First-principles data

crystal & case & method & remark & isotropic ²⁹Si hyperfine coupling a [MHz] & axial ²⁹Si hyperfine coupling b (A∥ = a + 2b) [MHz] \\
\hline
4H-SiC & complex formed by a nitrogen atom occupying a carbon lattice site and a titanium atom occupying a silicon lattice site, 4H polytype, charge 0, spin 1/2, on the hexagonal site of C and the quasi-cubic site of Si, about Cs symmetry, nucleus: Si with 4 C at 1.83 to 1.90 Å, 3.11 Å from the atom with the most spin, mean of 2 alike & hybrid DFT (HSE06) & rough, as it's sensitive to the k-mesh; the isotropic part lacks core polarization & -26.7 & -1.40 \\